{"compound": "ordered AlP0.8Sb0.2", "space_group": "Cm", "method": "r2SCAN", "remark": "without LO-TO splitting", "highest phonon wavenumber at q = 0 (without LO–TO splitting) [cm⁻¹]": 436}